Simulation summary

Calculations on Cd3ZnSe4 in P-43m with GGA-PBEsol yield a calculated max. energy gap near E_F of 0.615 eV and a calculated highest occupied to lowest unoccupied eigenvalue gap of 0.615 eV.